We ran r2SCAN on intermetallic Ni2PtAgCu4 in No. 25 and found that its DOS near E_F (about ±0.4 eV) is 0.774 states/eV per atom, its modulus of rigidity (Hill average) is 60.47 GPa, its Young's modulus E in the Hill approximation is 162.9 GPa, its E_mix (ref. Ni3AgCu4 and Pt3AgCu4, both Pmm2) is -16.54 meV/atom, its ν_H is 0.347 and its polycrystalline longitudinal sound velocity is 4.790 km/s.

When an atomically thin sheet of NpSeO5 in No. 11 (layer count 2) is calculated with rVV10 (remark: doubtful: the run may have ended in a false, metastable or unconverged electronic or spin state), the calculated band gap is 0.25 eV.

We ran PBEsol on intermetallic V2Pt in No. 69 (remark: doubtful: it relaxed to a cell whose proportions differ from the given one's by over 8%; without LO-TO splitting) and found that its ω_max(Γ) is 298 cm-1.

We ran r2SCAN on intermetallic Mg3ZnGa4 in No. 71 and found that its DOS near E_F (about ±0.2 eV) is 0.322 states/eV per atom.

We ran BEEF-vdW on Li3Cu2O4 (lithium copper oxide) in No. 12 and found that its DOS near E_F (about ±0.4 eV) is 0.287 states/eV per atom, its spin polarization near E_F is 56.93 % and its maximum spin magnetic moment on a single atom is 0.278 μ_B.

We ran HSE06 on a W substitutional on Sc in intermetallic Sc4IrZn3 in No. 123 (1 in every 16 substituted) and found that its DOS near E_F (about ±0.4 eV) is 0.418 states/eV per atom.

We ran PBEsol on the (110) surface of intermetallic CaIr2Sn2 in No. 129 (4.4 Å thin film) and found that its calculated band gap is 0.00 eV.

We ran PBEsol on the (10-11) surface of CaZn2P2 (calcium zinc phosphide) in No. 164 (6.1 Å thin film) and found that its calculated band gap is 0.94 eV.

We ran PBEsol on intermetallic Li4SrBi2 in No. 166 and found that its hole effective mass (harmonic mean over directions) is 0.171 m_e, its modulus of rigidity (Hill average) is 23.65 GPa, its Young's modulus E in the Hill approximation is 55.63 GPa, its single-crystal elastic constant C11 is 70.87 GPa and its single-crystal elastic constant C12 is 11.69 GPa.

When a Cu substitutional on Zn in Mg2ZnSSe2 in No. 36 (1 in every 8 substituted) is calculated with HSE06, the calculated largest gap near E_F is 2.171 eV, the calculated HOMO-LUMO gap is 1.114 eV, the net magnetic moment of the simulation cell (spin only) is 1 μ_B and the maximum spin magnetic moment on a single atom is 0.520 μ_B.

When intermetallic Cu7Al6 in No. 166 is calculated with EAM (force field), the average volume per atom is 14.5 A^3/atom.

We ran HSE06 on an atomically thin sheet of HfZrTi2Se8 (hafnium zirconium titanium selenide) and found that its electron affinity is 5.16 eV.